Simulation summary

Formula; Space group; Case; Theory; Remark; Result
TiC; Fm-3m; P migration by the interstitial mechanism, at rest P takes a site of C and pushes that atom out, under 1 bar of P2, as if the solution stayed dilute and no compound formed; RPBE + harmonic transition-state theory on rescaled r²SCAN geometries and vibrations; "not checked against measurements; the lowest interstitial has a host atom off its site, which may take a high barrier to reach; in the undisturbed crystal it would dissolve less, bind to vacancies more strongly and perhaps move faster; a lower path may have been missed; reaching this path from the most stable site may cost more"; "log10 permeability in atoms/(m·s) at 100 °C -72.1; log10 permeability in atoms/(m·s) at 400 °C -32.1; log10 permeability in atoms/(m·s) at 800 °C -13.5"
α-cristobalite SiO2(101) with 4.9 single silanols per nm²; -; "Hf atom (in C4H11HfO2; bonded to H and 2 O, and to 2 O of the surface) of the adsorbed product of the step O-Hf(OEt)3* → O-HfH(OEt)2* + MeCH=O (earlier: Hf(OEt)4 monomer binds at O-H and loses OEt as EtOH), coverage 0.61 per nm²"; HSE06 ΔSCF on r²SCAN+rVV10 geometries; "its lab check passed, but had no case like this; its calibration, in a metal, may not carry over; the product may have lower forms; less sure for a transition metal in a compound"; EB(Hf 4f7/2) (adsorbate-free surface E_vac = 0, calibrated to one experimental line) 21.84 eV
amorphous Ga2O3; -; "O atom (bonded to 3 Ga; 2.65 Å from the defect) at an O vacancy holding two H (charge 0; as two H on metals; the missing O was bonded to 3 Ga; nearest metals Ga at 1.6 Å, Ga at 2.0 Å, Ga at 2.1 Å, Ga at 3.0 Å and Ga at 3.6 Å)"; HSE06 on r²SCAN geometries; "such values missed their lab check; a learned potential made the glass"; ¹⁷O quadrupolar coupling constant C_Q 6.21 MHz
Sc at the coincidence interface of Mo(110) with N-terminated TiN(111); -; one solute atom per 0.98 nm², matched at 14:13 surface cells, rotated by 0.8°, TiN strained by 0.2% and -2.7%; r²SCAN; "this method missed its lab check; an idealized interface, with no sites tried inside the TiN; the fracture surfaces are metastable"; "Rice-Wang change in cleavage work per impurity atom (negative when embrittling), impurity left on the Mo side of the cleaved interface 0.51 eV; segregation-induced change in ideal work of fracture per unit area, solute ending up on the Mo fracture surface 0.08 J m-2"
the second transition state in the aqueous cleavage of the Si-Sb bond of SiF3-SbH2 (a cluster model of antimony-doped silicon) by F⁻; -; "3 further explicit waters, etchant at 1 mol/L, associative path; at this point: Si-O forms"; ωB97M-V/SMD//B3LYP-D4; -; "Wiberg bond index of the Si–Sb bond to the leaving group 0.86; intrinsic atomic orbital (IAO) charge on the Si center 1.69 e; q_IAO(leaving Sb) 0.04 e; Wiberg bond index of the forming Si–O bond 0.09"
bare Ir(111); -; band of the symmetric C-H stretch of CH3 bonded to Si (2 modes per cell) at the reacting site after the step SiMe3* → SiMe2* + Me* (earlier: SiMe3(NMe2) dissociates at its bond to NMe2), 1.0 nm² cell; r²SCAN+rVV10; "not checked against measurements; the product may have lower forms"; integrated IR absorption intensity per cell, polarised along the surface normal 1.9 km/mol
abstraction SiHCl3(g) + F(g) → SiCl3(g) + HF(g); -; -; PBE0-D3(BJ)//ωB97X-D3(BJ); -; molar reaction enthalpy ΔrH at T = 298 K -184.0 kJ/mol
gaseous Ga(OEt)3; -; name: triethoxogallium; G0W0@ωB97X-D3(BJ)//ωB97X-D3(BJ); not checked against measurements; "binding energy of occupied level 8, counted from the highest, with levels of like energy grouped 14.8 eV; binding energy of occupied level 9, counted from the highest, with levels of like energy grouped 15.5 eV; binding energy of occupied level 10, counted from the highest, with levels of like energy grouped 15.5 eV; binding energy of occupied level 11, counted from the highest, with levels of like energy grouped 16.3 eV; binding energy of occupied level 12, counted from the highest, with levels of like energy grouped 16.8 eV; binding energy of occupied level 13, counted from the highest, with levels of like energy grouped 20.3 eV"
a single Mg adatom on bare CoSi2(111), ending in a Si-Co-Si trilayer; -; unreacted with the surface; RPBE; the same calculation in r2SCAN+rVV10 missed its lab check; adsorption energy relative to the isolated gas-phase atom (positive = exothermic) 2.32 eV
bare monoclinic-phase HfO2 (001) substrate; -; "surface Hf atom (bonded to 5 O, and to 2 F of the adsorbate; 0.9 Å below the adsorbate-free surface's top heavy atom) beside intact adsorbed MoF6, surface coverage 0.95 nm⁻²"; r²SCAN+rVV10; "the surface is metastable, as it has a lower form; partly dissociated, with a bond stretched by over 18%; at best metastable, as a reacted form is lower; a bond of the surface opens"; "Hf-O bond length (min) 1.97 angstrom; d_max(Hf–O) 2.39 angstrom; shortest Hf–F bond length to the adsorbate 2.18 angstrom; d_max(Hf–F_ads) 2.23 angstrom"
Sr/Hf co-substituted wurtzite AlN with cation-site fractions of 25% Sr and 25% Hf; -; fully relaxed, one Al24Sr12Hf12N48 SQS, uniform switching through the layered hexagonal (P6_3/mmc) structure; r²SCAN+rVV10; -; "VTS per cation 26.70 Å^3; c/a ratio at the saddle point 1.213; calculated VBM–CBM gap (at the transition state) 1.56 eV"
gas-phase dissociation Ni(OH)(hfac) → Ni(hfac) + OH; -; hfac: hexafluoroacetylacetonato; PBE0-D3(BJ)//ωB97X-D3(BJ); not checked against measurements; BDE at 0 K 3.34 eV
surface reaction SiH3CH3* → SiH2CH3* + H* over CoSi(100) (Co/Si termination) at a Me-amd coverage of 3.2 per nm²; -; 1.56 nm² cell, Me-amd: N,N'-dimethylacetamidinate; RPBE//rev-vdW-DF2; "not checked against measurements; it may split as it lands; the layer rearranges into a lower form than its reference; the layer has a lower arrangement that the search missed"; surface reaction energy ΔE, each adsorbate in its own cell -0.07 eV
clean wurtzite ZnO(10-10); -; "W atom (in F5W; bonded to 5 F, and to O of the surface) of the adsorbed product of the step WF6 → WF5* + F*, surface coverage 0.75 nm⁻²"; r²SCAN+rVV10; the product may have lower forms; "W-F bond length (min) 1.83 angstrom; d_max(W–F) 1.95 angstrom; distance from adsorbate W to the bonded surface O atom 1.81 angstrom; height z (z = 0 at the top heavy atom of the adsorbate-free surface) 2.0 angstrom"
bond scission of adsorbed SiCl4 that gives SiCl3* and Cl* on rhodium (100); -; -; rev-vdW-DF2; not checked against measurements; surface reaction energy ΔE, each adsorbate in its own cell -2.20 eV
gaseous Ni(Me-amd)2⁺; -; doublet, cation of: bis(N,N'-dimethylacetamidinato)nickel; ωB97X-D3(BJ); -; "Hirshfeld charge of the nickel atom 0.34 e; least positive Hirshfeld charge on one N,N'-dimethylacetamidinato ligand 0.23 e; most positive Hirshfeld charge on one N,N'-dimethylacetamidinato ligand 0.43 e; Hirshfeld spin population on the Ni atom 0.45; lowest Hirshfeld spin population on one N,N'-dimethylacetamidinato ligand 0.07; highest Hirshfeld spin population on one N,N'-dimethylacetamidinato ligand 0.49"